DFT results

Crystal & Case & Functional & Remark & Length of the shortest adsorbate-to-surface Nb-O bond [Å] & Minimum H-bond length, surface O-H···Cl (H···acceptor distance) [Å] & Largest adsorption-induced change in Nb-Cl bond length [Å] \\
\hline
adsorption system of NbCl5 on hydroxylated TiO2(001) (anatase), 4.7 terminal OH nm^-2 & 0.78 intact molecules per nm² & r2SCAN+rVV10 & the real surface's reconstruction is left out & 2.17 & 2.42 & 0.107 \\